Computed values

scalar-relativistic CCSD(T) gives the O + S system (two neutral atoms in free space) (ΔE = E_pair − ΣE_atom, lowest electronic state identified) (remark: not checked against measurements) a two-body interaction energy at 0.1 Å separation of 9596.5 eV, a two-body interaction energy at 0.125 Å separation of 6743.3 eV, a two-body interaction energy at 0.15 Å separation of 4989.6 eV, a two-body interaction energy at 0.2 Å separation of 2992.0 eV, a two-body interaction energy at 0.25 Å separation of 1904.8 eV and a two-body interaction energy at 0.3 Å separation of 1260.3 eV.

scalar-relativistic LDA predicts that the As + Hf system (two neutral atoms in free space) (ΔE = E_pair − ΣE_atom, lowest electronic state identified) (remark: not checked against measurements) has a two-body interaction energy at 0.35 Å separation of 8213.1 eV, a two-body interaction energy at 0.4 Å separation of 5553.8 eV, a two-body interaction energy at 0.45 Å separation of 3893.7 eV, a two-body interaction energy at 0.5 Å separation of 2799.6 eV, a two-body interaction energy at 0.6 Å separation of 1485.6 eV and a two-body interaction energy at 0.7 Å separation of 813.8 eV.

scalar-relativistic MP2 gives an isolated pair of neutral Co and Bi atoms (lowest electronic state found, relative to the separate atoms) (remark: not checked against measurements; lacks spin-orbit coupling, which matters here; far from CCSD(T), as second order isn't enough) a two-body interaction energy at 1.4 Å separation of 29.89 eV, a two-body interaction energy at 1.5 Å separation of 17.40 eV and a two-body interaction energy at 1.6 Å separation of 9.384 eV.

scalar-relativistic PBE0 predicts that the C + Cd system (two neutral atoms in free space) (ΔE = E_pair − ΣE_atom, lowest electronic state identified) (remark: not checked against measurements) has a two-body interaction energy at 1.6 Å separation of 1.982 eV, a two-body interaction energy at 1.8 Å separation of -0.158 eV and a two-body interaction energy at 2 Å separation of -0.915 eV.

scalar-relativistic PBE0 gives an isolated pair of neutral Rh and In atoms (lowest electronic state found, relative to the separate atoms) (remark: not checked against measurements) a two-body interaction energy at 0.35 Å separation of 8582.5 eV, a two-body interaction energy at 0.4 Å separation of 5897.3 eV, a two-body interaction energy at 0.45 Å separation of 4238.2 eV, a two-body interaction energy at 0.5 Å separation of 3145.4 eV, a two-body interaction energy at 0.6 Å separation of 1796.3 eV and a two-body interaction energy at 0.7 Å separation of 1024.8 eV.

scalar-relativistic LDA predicts that the H + He system (two neutral atoms in free space) (ΔE = E_pair − ΣE_atom, lowest electronic state identified) (remark: not checked against measurements) has a two-body interaction energy at 1.2 Å separation of 0.868 eV, a two-body interaction energy at 1.3 Å separation of 0.629 eV, a two-body interaction energy at 1.4 Å separation of 0.451 eV, a two-body interaction energy at 1.5 Å separation of 0.318 eV, a two-body interaction energy at 1.6 Å separation of 0.221 eV and a two-body interaction energy at 1.8 Å separation of 0.098 eV.

scalar-relativistic LDA predicts that the H + Mo system (two neutral atoms in free space) (ΔE = E_pair − ΣE_atom, lowest electronic state identified) (remark: not checked against measurements) has a two-body interaction energy at 0.6 Å separation of 62.73 eV, a two-body interaction energy at 0.7 Å separation of 36.26 eV, a two-body interaction energy at 0.8 Å separation of 21.12 eV, a two-body interaction energy at 0.9 Å separation of 12.03 eV, a two-body interaction energy at 1 Å separation of 6.346 eV and a two-body interaction energy at 1.1 Å separation of 2.704 eV.

scalar-relativistic ωB97M-V predicts that the Al + Si system (two neutral atoms in free space) (ΔE = E_pair − ΣE_atom, lowest electronic state identified) (remark: not checked against measurements) has a two-body interaction energy at 0.125 Å separation of 9381.4 eV, a two-body interaction energy at 0.15 Å separation of 6914.9 eV, a two-body interaction energy at 0.2 Å separation of 4069.7 eV, a two-body interaction energy at 0.25 Å separation of 2560.4 eV, a two-body interaction energy at 0.3 Å separation of 1705.0 eV and a two-body interaction energy at 0.35 Å separation of 1197.4 eV.

scalar-relativistic CCSD(T) predicts that an isolated pair of neutral Cs and Re atoms (lowest electronic state found, relative to the separate atoms) (remark: not checked against measurements) has a two-body interaction energy at 0.5 Å separation of 4339.6 eV, a two-body interaction energy at 0.6 Å separation of 2409.8 eV, a two-body interaction energy at 0.7 Å separation of 1394.7 eV, a two-body interaction energy at 0.8 Å separation of 831.3 eV, a two-body interaction energy at 0.9 Å separation of 518.0 eV and a two-body interaction energy at 1 Å separation of 331.5 eV.

scalar-relativistic CCSD(T) gives an isolated pair of neutral Mg and Si atoms (lowest electronic state found, relative to the separate atoms) (remark: not checked against measurements) a two-body interaction energy at 0.35 Å separation of 1110.7 eV, a two-body interaction energy at 0.4 Å separation of 811.4 eV, a two-body interaction energy at 0.45 Å separation of 619.7 eV, a two-body interaction energy at 0.5 Å separation of 491.5 eV, a two-body interaction energy at 0.6 Å separation of 288.6 eV and a two-body interaction energy at 0.7 Å separation of 169.0 eV.

scalar-relativistic ωB97M-V predicts that the Ca + Cu system (two neutral atoms in free space) (ΔE = E_pair − ΣE_atom, lowest electronic state identified) (remark: not checked against measurements) has a two-body interaction energy at 1.1 Å separation of 47.02 eV, a two-body interaction energy at 1.2 Å separation of 30.04 eV, a two-body interaction energy at 1.3 Å separation of 19.30 eV, a two-body interaction energy at 1.4 Å separation of 12.56 eV, a two-body interaction energy at 1.5 Å separation of 8.255 eV and a two-body interaction energy at 1.6 Å separation of 5.408 eV.

scalar-relativistic CCSD(T) gives the Ru + Xe system (two neutral atoms in free space) (ΔE = E_pair − ΣE_atom, lowest electronic state identified) (remark: not checked against measurements; less sure, as one determinant describes the pair poorly) a two-body interaction energy at 0.7 Å separation of 1099.7 eV.

scalar-relativistic MP2 predicts that the Mg + Mn system (two neutral atoms in free space) (ΔE = E_pair − ΣE_atom, lowest electronic state identified) (remark: not checked against measurements; less sure, as one determinant describes the pair poorly) has a two-body interaction energy at 1.8 Å separation of 4.834 eV, a two-body interaction energy at 2 Å separation of 2.881 eV, a two-body interaction energy at 2.2 Å separation of 2.207 eV and a two-body interaction energy at 2.4 Å separation of 1.434 eV.

scalar-relativistic LDA predicts that the Sc + Ta system (two neutral atoms in free space) (ΔE = E_pair − ΣE_atom, lowest electronic state identified) (remark: not checked against measurements) has a two-body interaction energy at 0.3 Å separation of 8652.9 eV, a two-body interaction energy at 0.35 Å separation of 5764.4 eV, a two-body interaction energy at 0.4 Å separation of 3941.2 eV, a two-body interaction energy at 0.45 Å separation of 2745.5 eV, a two-body interaction energy at 0.5 Å separation of 1960.1 eV and a two-body interaction energy at 0.6 Å separation of 1069.5 eV.

scalar-relativistic Hartree-Fock gives the Al + Co system (two neutral atoms in free space) (ΔE = E_pair − ΣE_atom, lowest electronic state identified) (remark: not checked against measurements) a two-body interaction energy at 1.6 Å separation of 6.701 eV, a two-body interaction energy at 1.8 Å separation of 3.592 eV and a two-body interaction energy at 2 Å separation of 2.097 eV.

scalar-relativistic LDA gives a homonuclear pair of neutral sodium atoms in isolation (ΔE = E_pair − ΣE_atom, lowest electronic state identified) (remark: not checked against measurements) a two-body interaction energy at 0.35 Å separation of 841.9 eV, a two-body interaction energy at 0.4 Å separation of 594.2 eV, a two-body interaction energy at 0.45 Å separation of 432.0 eV, a two-body interaction energy at 0.5 Å separation of 323.7 eV, a two-body interaction energy at 0.6 Å separation of 199.6 eV and a two-body interaction energy at 0.7 Å separation of 138.1 eV.

scalar-relativistic r2SCAN gives an isolated pair of neutral Ni and Br atoms (lowest electronic state found, relative to the separate atoms) (remark: not checked against measurements) a two-body interaction energy at 0.25 Å separation of 10018.5 eV, a two-body interaction energy at 0.3 Å separation of 6620.5 eV, a two-body interaction energy at 0.35 Å separation of 4383.8 eV, a two-body interaction energy at 0.4 Å separation of 2996.5 eV, a two-body interaction energy at 0.45 Å separation of 2132.8 eV and a two-body interaction energy at 0.5 Å separation of 1562.2 eV.

scalar-relativistic CCSD(T) predicts that an isolated pair of neutral Cl and Rb atoms (lowest electronic state found, relative to the separate atoms) (remark: not checked against measurements) has a two-body interaction energy at 1.5 Å separation of 20.61 eV, a two-body interaction energy at 1.6 Å separation of 14.08 eV, a two-body interaction energy at 1.8 Å separation of 5.269 eV, a two-body interaction energy at 2 Å separation of 0.355 eV and a two-body interaction energy at 2.2 Å separation of -2.253 eV.

scalar-relativistic LDA predicts that the B + In system (two neutral atoms in free space) (ΔE = E_pair − ΣE_atom, lowest electronic state identified) (remark: not checked against measurements) has a two-body interaction energy at 1.5 Å separation of 3.214 eV, a two-body interaction energy at 1.6 Å separation of 1.021 eV, a two-body interaction energy at 1.8 Å separation of -1.393 eV and a two-body interaction energy at 2 Å separation of -2.290 eV.

scalar-relativistic LDA predicts that an isolated pair of neutral Mn and Lu atoms (lowest electronic state found, relative to the separate atoms) (remark: not checked against measurements) has a two-body interaction energy at 1.3 Å separation of 21.31 eV, a two-body interaction energy at 1.4 Å separation of 11.38 eV, a two-body interaction energy at 1.5 Å separation of 5.741 eV, a two-body interaction energy at 1.6 Å separation of 2.208 eV, a two-body interaction energy at 1.8 Å separation of -0.886 eV and a two-body interaction energy at 2 Å separation of -1.814 eV.

scalar-relativistic CCSD(T) gives an isolated pair of neutral Pb and Bi atoms (lowest electronic state found, relative to the separate atoms) (remark: not checked against measurements; lacks spin-orbit coupling, which matters here) a two-body interaction energy at 2 Å separation of 4.721 eV, a two-body interaction energy at 2.2 Å separation of 0.598 eV, a two-body interaction energy at 2.4 Å separation of -1.144 eV and a two-body interaction energy at 2.6 Å separation of -1.792 eV.

scalar-relativistic CCSD(T) gives the Ca + Ba system (two neutral atoms in free space) (ΔE = E_pair − ΣE_atom, lowest electronic state identified) (remark: not checked against measurements; less sure, as one determinant describes the pair poorly) a two-body interaction energy at 2.4 Å separation of 3.243 eV, a two-body interaction energy at 2.6 Å separation of 2.312 eV, a two-body interaction energy at 2.8 Å separation of 1.767 eV, a two-body interaction energy at 3 Å separation of 1.453 eV and a two-body interaction energy at 3.25 Å separation of 1.056 eV.

scalar-relativistic r2SCAN gives an isolated pair of neutral Pt and Au atoms (lowest electronic state found, relative to the separate atoms) (remark: not checked against measurements; lacks spin-orbit coupling, which matters here) a two-body interaction energy at 2 Å separation of 0.230 eV, a two-body interaction energy at 2.2 Å separation of -1.983 eV and a two-body interaction energy at 2.4 Å separation of -2.542 eV.

scalar-relativistic Hartree-Fock gives the Sr + Re system (two neutral atoms in free space) (ΔE = E_pair − ΣE_atom, lowest electronic state identified) (remark: not checked against measurements) a two-body interaction energy at 0.8 Å separation of 604.3 eV, a two-body interaction energy at 0.9 Å separation of 374.2 eV and a two-body interaction energy at 1 Å separation of 236.0 eV.

scalar-relativistic PBE0 predicts that the F + Cu system (two neutral atoms in free space) (ΔE = E_pair − ΣE_atom, lowest electronic state identified) (remark: not checked against measurements) has a two-body interaction energy at 0.45 Å separation of 688.5 eV, a two-body interaction energy at 0.5 Å separation of 490.8 eV, a two-body interaction energy at 0.6 Å separation of 265.8 eV, a two-body interaction energy at 0.7 Å separation of 153.2 eV, a two-body interaction energy at 0.8 Å separation of 90.87 eV and a two-body interaction energy at 0.9 Å separation of 53.19 eV.

scalar-relativistic Hartree-Fock gives an isolated pair of neutral Al and Ni atoms (lowest electronic state found, relative to the separate atoms) (remark: not checked against measurements) a two-body interaction energy at 1.8 Å separation of 3.244 eV and a two-body interaction energy at 2 Å separation of 1.942 eV.

scalar-relativistic LDA gives the Ca + Co system (two neutral atoms in free space) (ΔE = E_pair − ΣE_atom, lowest electronic state identified) (remark: not checked against measurements) a two-body interaction energy at 1.8 Å separation of -2.178 eV and a two-body interaction energy at 2 Å separation of -2.612 eV.

scalar-relativistic Hartree-Fock gives the S + Zn system (two neutral atoms in free space) (ΔE = E_pair − ΣE_atom, lowest electronic state identified) (remark: not checked against measurements) a two-body interaction energy at 1.1 Å separation of 43.19 eV, a two-body interaction energy at 1.2 Å separation of 28.47 eV, a two-body interaction energy at 1.3 Å separation of 18.55 eV, a two-body interaction energy at 1.4 Å separation of 11.81 eV, a two-body interaction energy at 1.5 Å separation of 7.263 eV and a two-body interaction energy at 1.6 Å separation of 4.258 eV.

scalar-relativistic LDA predicts that the P + Pt system (two neutral atoms in free space) (ΔE = E_pair − ΣE_atom, lowest electronic state identified) (remark: not checked against measurements) has a two-body interaction energy at 0.6 Å separation of 907.8 eV, a two-body interaction energy at 0.7 Å separation of 536.0 eV, a two-body interaction energy at 0.8 Å separation of 326.3 eV and a two-body interaction energy at 0.9 Å separation of 199.3 eV.

scalar-relativistic r2SCAN gives an isolated pair of neutral N and Ca atoms (lowest electronic state found, relative to the separate atoms) (remark: not checked against measurements) a two-body interaction energy at 0.35 Å separation of 920.9 eV, a two-body interaction energy at 0.4 Å separation of 667.7 eV, a two-body interaction energy at 0.45 Å separation of 500.8 eV, a two-body interaction energy at 0.6 Å separation of 219.6 eV, a two-body interaction energy at 0.7 Å separation of 122.9 eV and a two-body interaction energy at 0.8 Å separation of 68.89 eV.

scalar-relativistic r2SCAN predicts that the Co + Os system (two neutral atoms in free space) (ΔE = E_pair − ΣE_atom, lowest electronic state identified) (remark: not checked against measurements) has a two-body interaction energy at 0.35 Å separation of 7346.4 eV, a two-body interaction energy at 0.4 Å separation of 4956.3 eV, a two-body interaction energy at 0.45 Å separation of 3458.7 eV, a two-body interaction energy at 0.5 Å separation of 2480.2 eV, a two-body interaction energy at 0.6 Å separation of 1328.3 eV and a two-body interaction energy at 0.7 Å separation of 718.3 eV.

scalar-relativistic Hartree-Fock gives an isolated pair of neutral Ga and Ag atoms (lowest electronic state found, relative to the separate atoms) (remark: not checked against measurements) a two-body interaction energy at 0.7 Å separation of 668.2 eV, a two-body interaction energy at 0.8 Å separation of 411.1 eV, a two-body interaction energy at 0.9 Å separation of 260.4 eV, a two-body interaction energy at 1 Å separation of 167.3 eV, a two-body interaction energy at 1.1 Å separation of 106.4 eV and a two-body interaction energy at 1.2 Å separation of 66.69 eV.